DFT results

When Sr2Pt2Al3 (C2/m) is calculated with HSE06, the electronic DOS in a window of about ±0.2 eV centered on the Fermi energy is 0.330 states/eV per atom.
When Ca2Pd4AgSb3 (P-4m2) is calculated with MACE-MPA-0 (machine-learned potential), the G_Hill is 13.57 GPa, the Hill-averaged Young's modulus is 38.30 GPa, the elastic stiffness constant C11 is 85.38 GPa, the elastic stiffness constant C12 is 53.22 GPa, the elastic stiffness constant C13 is 74.11 GPa and the elastic stiffness constant C33 is 102.4 GPa.
When HgAl2SnO6 (R-3) is calculated with RPA@r2SCAN, the enthalpy of formation is -2.21 eV per atom.
We ran PBEsol on antimony substituting for silicon in Pt3Si (Pnma) (1/8 substitution) and found that its substitution energy is 2.07 eV.
When a neutral niobium-on-tellurium antisite defect (site 2 of 3) in Nb4GaTe6Se2 (Imm2) (26-atom simulation cell, with respect to the elemental phases) is calculated with r2SCAN, the defect formation energy is 3.05 eV.
When LiSr3TaO6 (R-3c) is calculated with r2SCAN, the a-axis length is 9.811 Å and the unit-cell edge length c is 11.18 Å.
When a neutral selenium-site vacancy (next to 1 Cd and 3 Zn) in Cd3Zn4Se7 (R3) (supercell size: 28 atoms) is calculated with HSE06, the calculated largest spacing between adjacent energy levels near the Fermi level is 1.968 eV and the calculated gap between the highest occupied and lowest unoccupied levels is 1.968 eV.
When aluminum substituting for silicon (3-fold site) in Sc3Cu4Si4 (C2/m) (1/12 substitution) is calculated with SevenNet-0 (machine-learned potential), the substitution energy is 0.91 eV.
We ran HSE06 on a film with its surfaces parallel to the (100) planes of MoB (~8 Å thick, outermost Mo replaced by Fe) (remark: doubtful) and found that its work function is 4.27 eV.
We ran HSE06 on ordered Ta0.5Nb0.5NiSi2 (P4mm) and found that its electronic DOS in a window of about ±0.4 eV centered on the Fermi energy is 0.253 states/eV per atom, its spin polarization near E_F is -29.64 % and its largest local spin magnetic moment μ_spin is 0.541 μ_B.
We ran SCAN+rVV10 on LaMn2Al2C (P4/mmm) (remark: doubtful: the result may owe much to the strain of another method's geometry) and found that its electronic DOS in a window of about ±0.4 eV centered on the Fermi energy is 0.558 states/eV per atom, its spin polarization near E_F is 21.96 % and its largest local spin magnetic moment μ_spin is 2.643 μ_B.
When the (10-10) surface of MgNi (P63/mmc) (12.9 Å slab) is calculated with HSE06, the work function is 3.88 eV.